- Zr₆AuIn in Pm-3, no. 200: DFT-r2SCAN real part of the dielectric constant at a wavelength of 633 nm -19, imaginary part of the dielectric function at 633 nm 24
- Co₂Ir₃ in R-3m, no. 166: DFT-r2SCAN ε_2 at 3 eV excluding the intraband (Drude) term 17, ε_2 at 5 eV excluding the intraband (Drude) term 6.4
- BaB2O4 in R-3c: DFT-r2SCAN modulus of rigidity 15.9 GPa, E-modulus 42.9 GPa, Poisson's coefficient ν 0.35, D_calc 3.72 g/cc, bulk modulus −V(∂P/∂V) 37.6 GPa, universal anisotropy index A^U 5.3; vs observed: BaB2O4 (β, R3): Poisson's ratio 0.41, bulk modulus 60.6 GPa; BaB2O4 (phase not stated): shear modulus 11 GPa, Young's modulus 30 GPa; BaB2O4 (β, R3c): density 3.85 g/cm³ (single crystal)
- TlLaBr₄ in C2/c, no. 15: r2SCAN+rVV10 calculated lowest direct bandgap including spin-orbit interaction 3.78 eV
- Pt₂InGa₃ in Pmc2₁, no. 26: DFT-r2SCAN real part of the dielectric constant at a wavelength of 633 nm -8.3, imaginary part of the dielectric function at 633 nm 18
- V₂Rh₅Ga in Pbam, no. 55: DFT-r2SCAN atomic volume 13.6 Å³ per atom
- Mg3PdPt2Ga3 in P-62m: DFT-r2SCAN atomic volume 16.3 Å³ per atom
- Ca₃OsN₃ in P6₃/m, no. 176: DFT-r2SCAN number of electrons in occupied 5d states per Os atom 6.1, E_F-referenced center of mass of the occupied Os 5d partial DOS -4.66 eV, number of electrons in occupied 2p states per N atom 4.4, E_F-referenced center of mass of the occupied N 2p partial DOS -4.44 eV
- BaCdBiF in P4/nmm, no. 129: r2SCAN+rVV10 electron effective mass m_n* (density of states) 0.35 m_e, effective density of states in the conduction band at 300 K 5.2e+18 cm⁻³, CB1–CB2 separation 0.74 eV, hole mass 0.41 m_e, m_dh* 2.4 m_e, effective density of states in the valence band at 300 K 9.2e+19 cm⁻³
- Mg₂PtGa₆ in C2/m, no. 12: DFT-r2SCAN volume-normalised absorption cross-section of a small spherical particle in water over 400–700 nm 9.5 μm²/μm³, volume-normalised absorption cross-section of a small spherical particle in water over 700–1350 nm 2.9 μm²/μm³
- AgAu₄Ga₂ in C2/m, no. 12: DFT-r2SCAN (ρλ)_max (worst transport axis) 18.4 ×10⁻¹⁶ Ω m²
- FeV₄S₈ in P6₃/mmc, no. 194: DFT-r2SCAN total magnetic moment per atom 0.00 μ_B/atom